Simulation summary

[r²SCAN-D4//ωB97X-D3(BJ)] gaseous Ta(SH)3, name: tris(sulfanyl)tantalum (remark: not checked against measurements): anion vertical detachment energy (after anion rearrangement) = 2.06 eV
[PBE0-D3(BJ)//ωB97X-D3(BJ)] gaseous TaH, name: tantalum monohydride (remark: not checked against measurements): VDE of the anion = 0.96 eV
[CCSD(T)//ωB97X-D3(BJ)] gaseous Ti(vinyl)Cl3, name: trichloro(vinyl)titanium (remark: not checked against measurements; a large triples correction): VDE of the anion = 2.68 eV
[CCSD(T)//ωB97X-D3(BJ)] gaseous TeOCl, name: chlorooxotellurium (remark: not checked against measurements; a ground state's spin is unsure): VDE of the anion = 2.32 eV
[PBE0-D3(BJ)//ωB97X-D3(BJ)] gaseous BH2(OH2), name: aquadihydridoboron (remark: not checked against measurements): VDE of the anionic complex of weakly interacting fragments = 2.48 eV
[r²SCAN-D4//ωB97X-D3(BJ)] gaseous RhCp(SMe2), name: (cyclopentadienyl)(dimethyl sulfide)rhodium (remark: not checked against measurements; lacks the spin-orbit correction): VDE of the anion = 1.02 eV
[r²SCAN-D4//ωB97X-D3(BJ)] gaseous Pt(MeCp)Me, name: methyl(methylcyclopentadienyl)platinum (remark: not checked against measurements; lacks the spin-orbit correction): anion vertical detachment energy (after anion rearrangement) = 2.15 eV
[r²SCAN-D4//ωB97X-D3(BJ)] gaseous Zr(NEt2), name: (diethylamido)zirconium (remark: not checked against measurements): VDE of the anion = 0.67 eV